Simulation summary

reaction Rh(cod)(Cp)* → Rh(Cp)* + cod* on Rh(111) precovered with 5.1 H per nm², 1.57 nm² cell, cod: 1,5-cyclooctadiene
functional: RPBE//rev-vdW-DF2
remark: any barrier to entering the layer is left out; DFT didn't follow the whole path
transition-state energy referenced to the vapour-phase reactant: 2.26 eV

Fe_1 on Ag(111), without surface reaction
functional: r2SCAN+rVV10
remark: this method missed its lab check
single-atom adsorption strength relative to the gas-phase atom (higher = more strongly bound): 2.42 eV

hydroxylated m-HfO2(-111) surface with terminal OH, bridging OH and H2O coverages of 2.3, 2.3 and 2.3 nm⁻², surface Hf atom (bonded to 6 O, and to S of the adsorbate; 1.9 Å below the adsorbate-free surface's top heavy atom) beside reacted H2S (split into SH (on Hf) and H (on O)), at a coverage of 0.76/nm²
functional: r2SCAN ΔSCF on r2SCAN+rVV10 geometries
remark: its lab check passed, but had no case like this; other products may be lower; less sure for a transition metal in a compound
Hf 4f7/2 CLS relative to the substrate component: 0.15 eV
initial-state term of ΔEB(Hf 4f7/2) relative to the substrate line: 0.11 eV
Hf 4f7/2 final-state shift vs. the substrate line: 0.04 eV

amorphous Ru80P20 with one Ru atom replaced by In, averaged over sites
functional: r²SCAN
remark: this method missed its lab check; a learned potential made the glass; some hops end in hardly any well; only 2 sites gave a value; sites were chosen for an easy hop of the host's atom
activation energy offset from ruthenium self-diffusion by vacancy hopping (migration energy difference minus vacancy binding energy): -1.02 eV

amorphous Ni55W45 with one Ni atom replaced by Zn, averaged over sites
functional: RPBE on r2SCAN geometries
remark: not checked against measurements; a learned potential made the glass; some hops end in hardly any well; only 1 site gave a value; sites were chosen for an easy hop of the host's atom
activation barrier for a jump into an adjacent vacant Ni site: 1.58 eV

α-aluminum oxide in R-3c, iron interstitial defect, q = +3, S = 1/2, n_def = 1 × 10²⁰ cm⁻³, no scattering by free electrons or holes
functional: HSE06 (partly with r2SCAN force constants) + T-matrix and Boltzmann transport
remark: the same calculation in r2SCAN missed its lab check on dopants that give free carriers; the defect's scattering is probably a little low; leaves out scattering by the defect's spin or reorientation
mean phonon relaxation rate due to defect scattering at 2 THz: 3.0 ns⁻¹
mean phonon relaxation rate due to defect scattering at 3 THz: 16 ns⁻¹
mean phonon relaxation rate due to defect scattering at 4 THz: 55 ns⁻¹
mean phonon relaxation rate due to defect scattering at 6 THz: 320 ns⁻¹
mean phonon relaxation rate due to defect scattering at 8 THz: 230 ns⁻¹
mean phonon relaxation rate due to defect scattering at 12 THz: 250 ns⁻¹

gallium nitride (GaN), nitrogen interstitial adjacent to a scandium atom occupying a gallium lattice site, charge 0, C1 but nearly Cs symmetry, local vibrational mode: the 2nd highest of 3, an asymmetric Ga-N-Sc stretch
functional: r²SCAN
Δω_harm (¹⁴N → ¹⁵N at the defect N): -17.1 1/cm
harmonic isotopic shift on substituting ¹⁵N for ¹⁴N at a site 1.34 Å from the defect's N: -4.2 1/cm

monoclinic ZrO2 in P21/c, Cl on O's site next to N on O's site, charge +1, spin 1/2, on the O site with 3 Zr at a mean 2.09 Å and the O site with 3 Zr at a mean 2.09 Å, about C1 symmetry, nucleus: Zr with 6 O at 2.06 to 2.30 Å and 1 N at 2.16 Å, 2.16 Å from the atom with the most spin
functional: PBEsol on HSE06 geometries
remark: this charge is never the stable one
quadrupolar coupling constant of ⁹¹Zr: -23.1 MHz
integrated spin magnetization in the atom's Voronoi volume: 0.009 electrons

glassy TiO2, reaction Ti-O + CH3OH → Ti-OCH3 + H-O of one molecule with one Ti-O bond, bond selected as typical, Ti–O distance 1.97 Å, first shell of 6 O for the attacked Ti and 3 Ti for the leaving O, Ti–O–Ti angles involving the bond 102°, 145°
functional: r2SCAN+rVV10
remark: a learned potential made the glass; other bonds change too; the attacked bond doesn't fully break
change in zero-point energy from the isolated gas molecule and empty glass to the transition state: 0.04 eV
ZPE-corrected minus uncorrected reaction energy (both measured from the free gas and the empty glass): 0.13 eV

Cl_i defect in amorphous In-Ga-Zn oxide, cation ratio In:Ga:Zn = 1:1:2
functional: HISS
remark: a learned potential made the glass; not checked against measurements; a lower hop is often missed; one hop doesn't show how mobile it is
standard deviation over sites of the lowest single-hop barrier for Cl migration, charge -1: 0.65 eV

AlN(10-10) with one NH2 adsorbed at each top-layer Al site and one H at each top-layer N site, C atom (in C2H3O2, which has no bond to the surface; bonded to 3 H and C) of reacted acetic acid (split into C2H3O2 (with no bond to the surface) and H (on N)), at a coverage of 1.08/nm²
functional: PBEsol ΔSCF on r2SCAN+rVV10 geometries
remark: its lab check passed, but had no case like this; other products may be lower
binding energy Eb of the carbon 1s level with respect to the vacuum level of the surface without adsorbates (calibrated to one measured line): 289.10 eV

amorphous InGaZnO_x (In/Ga/Zn molar ratio 4/1/1), O atom (bonded to 4 In; 3.26 Å from the defect) at interstitial H (charge -1; as H on metal; nearest metals In at 1.8 Å, Zn at 2.0 Å, In at 2.6 Å, Ga at 3.0 Å and Ga at 3.2 Å)
functional: r²SCAN
remark: not checked against measurements; a learned potential made the glass; usually not the lowest form at this charge; without the cell's charged background, about 0.2 eV higher per unit of positive charge; with the core hole its sign may differ
initial-state oxygen 1s core-electron binding energy minus its mean value in the film without defects: 0.33 eV
O 1s binding energy shift without final-state effects, relative to the same atom in the absence of the defect: 0.24 eV

amorphous In-Ga-Zn oxide (In:Ga:Zn = 1:3:2), O atom (bonded to 2 In, 1 Ga and 1 Zn; 3.42 Å from the defect) at an O vacancy with one H 3.8 Å away (charge -1; as H on metal; the missing O was bonded to 3 Ga; the metals nearest to the vacant site are Ga at 1.4 Å, In at 2.1 Å, Zn at 2.4 Å, Ga at 3.3 Å and Ga at 3.4 Å)
functional: r²SCAN
remark: such values missed their lab check; a learned potential made the glass; metals trap two of the electrons, and in HSE06 such forms are almost never as stable as charge +1
NQCC C_Q for ¹⁷O: -2.02 MHz
quadrupolar asymmetry parameter ηQ: 0.68

cleavage of CHOH* into COH* and H* on Al/Cu-terminated η2-CuAl(001) (setting with b shortest and a longest)
functional: RPBE//rev-vdW-DF2
forward barrier Ea,fwd, referenced to the adsorbed reactant: 1.48 eV

bimolecular gas-phase exchange Sn(CH3)4 + Zn(C2H5)2 → Sn(C2H5)(CH3)3 + Zn(C2H5)(CH3)
functional: ωB97M-V//ωB97X-D3(BJ)
remark: not checked against measurements
enthalpy of activation at 298 K (singlet pathway, from separated reactants): 127.8 kJ mol⁻¹

reaction AlH3(N(CH3)3)* → AlH3* + N(CH3)3* on Al-terminated Al3Ta(110) precovered with 7.2 Br per nm², cell cross-section 1.4 nm^2
functional: RPBE//rev-vdW-DF2
remark: the layer has a lower arrangement that the search missed; the surface itself rearranges; may include a further rebuilding of the surface; the saddle is mainly another motion than the bond's breaking
transition-state energy referenced to the vapour-phase reactant: 0.75 eV